Calculated properties

crystal; case; functional; remark; result
gaseous Sc(tBu)Cl2; name: (tert-butyl)dichloroscandium; B2GP-PLYP-D3(BJ)//ωB97X-D3(BJ); not checked against measurements; "vertical ionization energy 8.35 eV; adiabatic ionization energy (rearranged cation) 7.61 eV; vertical electron affinity 0.62 eV; EA (adiabatic) 1.12 eV; E(neutral) − E(anion) at the anion's equilibrium geometry 1.51 eV"
cubic diamond (C); O–Be complex (O_C–Be_C), μ_tot(q = 0) = 0 μB, μ_tot(q = -1) = 1 μB; HSE06 hybrid DFT; such values missed their lab check; PL band width W(0 K) for hole capture by the -1 state 0.33 eV